Calculated properties

r²SCAN+U+rVV10 gives monoclinic Fe2CsCl6 [C2, #5] a maximum local spin magnetic moment μ_spin within a sphere of 3.87 μ_B and an energy of the lowest competing magnetic order relative to the lowest altermagnetic order of -0.4 meV per magnetic atom.
r²SCAN+rVV10 predicts that monoclinic In3KCl6 [P2_1/c, #14] has a Vzz(K) of 1.32 ×10²¹ V/m², a η of the EFG at K of 0.59, a magnitude of the K quadrupole coupling constant of 1.92 MHz and a highest-frequency K NQR line of 1.01 MHz.
r2SCAN meta-GGA gives Li4TaO5 [I4/m] a Ta–O nearest-neighbor distance of 1.96 angstrom and a Li–O nearest-neighbor distance of 2.03 angstrom.
r2SCAN meta-GGA gives tetragonal VHfGe [P4/nmm, #129] a magnetic moment per atom of 0.00 μB per atom.